Crystal  Case  Method  Result
reactant complex of the gas-phase ligand exchange Sc(Me-amd)Cp2 + AlH3 → ScHCp2 + AlH2(Me-amd)  singlet; Me-amd: N,N'-dimethylacetamidinate  ωB97X-D3(BJ)  Sc-N internuclear distance for the bond broken in going from reactants to products 2.21 Å; Mayer bond order (MBO) of the Sc–N bond cleaved during the reaction 0.92; Al-H internuclear distance for the bond broken in going from reactants to products 1.60 Å; Mayer bond order (MBO) of the Al–H bond cleaved during the reaction 0.94; d(Sc–H) for the bond formed by the reaction 3.88 Å; Sc-H MBO (bond formed on reaction) 0.00
transition state of the gas-phase ligand exchange Sc(Me-amd)Cp2 + BH3 → ScHCp2 + BH2N(C(CH3)(NCH3))(CH3)  singlet path, step 2 of 2; Me-amd: N,N'-dimethylacetamidinate  ωB97X-D3(BJ)  Sc-N internuclear distance for the bond broken in going from reactants to products 2.36 Å; Mayer bond order (MBO) of the Sc–N bond cleaved during the reaction 0.28; B-H internuclear distance for the bond broken in going from reactants to products 2.87 Å; Mayer bond order (MBO) of the B–H bond cleaved during the reaction 0.05; d(Sc–H) for the bond formed by the reaction 1.82 Å; Sc-H MBO (bond formed on reaction) 0.86